First-principles data

When Ca3Ru4Si4 (No. 217) is calculated with r2SCAN, the optical reflectivity R at 450 nm is 35 %, the optical reflectivity R at 550 nm is 39 %, the optical reflectivity R at 633 nm is 49 % and the optical reflectivity R at 650 nm is 51 %. We ran r2SCAN+rVV10 on Sn2Se2S (No. 36) and found that its wavelength of the dip in reflectivity is 650 nm and its reflectance at the dip minimum is 36 %. When KAl2VO6 (C2/c) is calculated with r2SCAN shifted to the HSE06 gap, the n (λ = 589 nm, E at 13° to a) is 1.80, the 589 nm refractive index for polarization 35° off the c-axis is 1.81 and the refractive index along the b axis at 589 nm is 1.83. We ran r2SCAN on Cu3Au5 (No. 65) and found that its Fermi-level DOS projected onto Cu 3d orbitals (per eV per Cu atom) is 0.091 and its Fermi-level DOS projected onto Au 5d orbitals (per eV per Au atom) is 0.093. When Sc8Ga2Bi (No. 12) is calculated with r2SCAN, the Ga-site V_zz is -3.56 ×10²¹ V/m², the (V_xx − V_yy)/V_zz at the Ga site is 0.94, the magnitude of the Ga quadrupole coupling constant is 14.7 MHz, the highest NQR transition frequency for Ga is 8.37 MHz, the Bi-site V_zz is -10.6 ×10²¹ V/m² and the (V_xx − V_yy)/V_zz at the Bi site is 0.41. We ran r2SCAN on Co2RhS4 (C2/m) and found that its magnetization M is 0.00 μB per atom. When La3Ga4Ge (No. 140) is calculated with r2SCAN, the average Bader charge of La is 1.40 e, the average Bader charge of Ga is -0.70 e and the average Bader charge of Ge is -1.41 e. We ran r2SCAN on Pt3Zn2Al (No. 164) and found that its imaginary dielectric function ε_2 (interband only) at 0.5 eV is 36, its imaginary dielectric function ε_2 (interband only) at 0.75 eV is 12, its imaginary dielectric function ε_2 (interband only) at 1 eV is 6.9, its imaginary dielectric function ε_2 (interband only) at 1.25 eV is 6.0, its imaginary dielectric function ε_2 (interband only) at 1.5 eV is 6.7 and its imaginary dielectric function ε_2 (interband only) at 2 eV is 7.6. We ran r2SCAN+U on Ca4Ti4O11 (P1) and found that its elastic modulus c24 is -8.7 GPa, its elastic modulus c25 is -3.8 GPa, its elastic modulus c26 is 11.7 GPa, its elastic modulus c34 is 5.6 GPa, its elastic modulus c35 is 9.0 GPa and its elastic modulus c36 is 11.1 GPa. We ran r2SCAN on KNaNbF6 (C2/c) and found that its heat of formation is -3.21 eV/atom. We ran r2SCAN on MgNb2Ru5B2 (P4/mbm) and found that its optical reflectivity R at 450 nm is 55 %, its optical reflectivity R at 550 nm is 57 %, its optical reflectivity R at 633 nm is 56 % and its optical reflectivity R at 650 nm is 56 %. When Er(SO4)(OH) (No. 14) is calculated with r2SCAN, the bulk modulus divided by modulus of rigidity is 1.70, the longitudinal wave velocity is 5.00 km s⁻¹, the shear wave velocity is 2.88 km s⁻¹, the Debye sound velocity v_D is 3.19 km s⁻¹, the characteristic Debye temperature Θ is 431 K and the κ_ph,min is 1.2 W/m-K.